First-principles data

Calculations on melt-quenched amorphous WNiB (atomic ratio W:Ni:B = 52:13:35) with DFT-r2SCAN (remark: a learned potential made the glass) yield a density of 15.00 g cm⁻³, a ⟨CN⟩ of 11.5, an avg. bond length of 2.559 Å and a formation energy of 0.0117 eV per atom. With r2SCAN with HSE06's shift, we obtain for glassy Ti–La–Hf–O (28.8 at.% Ti, 3.4 at.% La, 1.7 at.% Hf and 66.1 at.% O) (remark: a learned potential made the glass) a calculated optical band gap E$_{g}$ from the Tauc plot of 4.09 eV and an index of refraction at 633 nm of 2.367. Calculations on melt-quenched amorphous WZrNi (atomic ratio W:Zr:Ni = 56:36:8) with DFT-r2SCAN (remark: a learned potential made the glass) yield a density of 12.73 g cm⁻³, a ⟨CN⟩ of 12.6, an avg. bond length of 2.977 Å and a formation energy of 0.221 eV per atom. With r2SCAN with HSE06's shift, we obtain for amorphous Y58Ta42 oxide (remark: a learned potential made the glass) a calculated optical band gap E$_{g}$ from the Tauc plot of 5.06 eV and an index of refraction at 633 nm of 2.042. Calculations on amorphous Hf48La28Al24 oxide with r2SCAN with HSE06's shift (remark: a learned potential made the glass) yield a calculated optical band gap E$_{g}$ from the Tauc plot of 5.59 eV and an index of refraction at 633 nm of 1.997. Calculations on glassy GeAsSbSe (atomic ratio Ge:As:Sb:Se = 14:19:36:31) with r2SCAN with HSE06's shift (remark: a learned potential made the glass) yield an index of refraction at 1550 nm of 4.486. Calculations on amorphous Ta35Ti7Te58 oxide with r2SCAN+rVV10 (remark: a learned potential made the glass) yield a density of 6.112 g cm⁻³, an elastic modulus (E) of 62.7 GPa, an average coordination number of the cations of 4.68, an avg. bond length of 1.957 Å and a formation energy of -1.98 eV per atom. With r2SCAN+D3, we obtain for glassy GeSiSbSe (atomic ratio Ge:Si:Sb:Se = 40:7:10:43) (remark: a learned potential made the glass) a formation energy of -0.0988 eV per atom. Calculations on glassy Si–B–Al–La–O–N (17 at.% Si, 10 at.% B, 7.5 at.% Al, 7.1 at.% La, 33.9 at.% O and 24.6 at.% N) with r2SCAN with HSE06's shift (remark: a learned potential made the glass) yield an index of refraction at 633 nm of 1.807. Calculations on amorphous Si50Al31Zr19 oxide with r2SCAN+rVV10 (remark: a learned potential made the glass) yield a density of 3.107 g cm⁻³, an elastic modulus (E) of 91.6 GPa, an average coordination number of the cations of 4.45, an avg. bond length of 1.797 Å and a formation energy of -3.14 eV per atom. With r2SCAN with HSE06's shift, we obtain for glassy GeSbTe (atomic ratio Ge:Sb:Te = 7:40:53) (remark: a learned potential made the glass; this method failed a lab check: Tauc gap, between like materials) a calculated optical band gap E$_{g}$ from the Tauc plot of 0.633 eV. Calculations on amorphous Sb12Te58Se30 with r2SCAN+rVV10 (remark: a learned potential made the glass) yield a density of 5.500 g cm⁻³, an elastic modulus (E) of 18.7 GPa, a ⟨CN⟩ of 2.35, an avg. bond length of 2.742 Å and a formation energy of 0.0433 eV per atom. With DFT-r2SCAN, we obtain for melt-quenched amorphous FeHfZrB (atomic ratio Fe:Hf:Zr:B = 57:13:10:20) (remark: a learned potential made the glass) a density of 8.608 g cm⁻³, a ⟨CN⟩ of 11.8, an avg. bond length of 2.599 Å and a formation energy of -0.0603 eV per atom. With r2SCAN+rVV10, we obtain for glassy Ta–Sr–O (20.7 at.% Ta, 13.8 at.% Sr and 65.5 at.% O) (remark: a learned potential made the glass) a density of 6.647 g cm⁻³, an elastic modulus (E) of 68.6 GPa, an average coordination number of the cations of 6.23, an avg. bond length of 2.248 Å and a formation energy of -3.20 eV per atom. Calculations on glassy Si–Al–Ca–O (25.7 at.% Si, 7.7 at.% Al, 1.8 at.% Ca and 64.8 at.% O) with r2SCAN+rVV10 (remark: a learned potential made the glass) yield a density of 2.418 g cm⁻³, an elastic modulus (E) of 73.9 GPa, an average coordination number of the cations of 4.15, an avg. bond length of 1.719 Å and a formation energy of -3.02 eV per atom. Calculations on glassy Ga–In–Zn–Sn–O (20.2 at.% Ga, 8.1 at.% In, 7.3 at.% Zn, 4.9 at.% Sn and 59.5 at.% O) with r2SCAN with HSE06's shift (remark: a learned potential made the glass) yield an index of refraction at 633 nm of 1.994.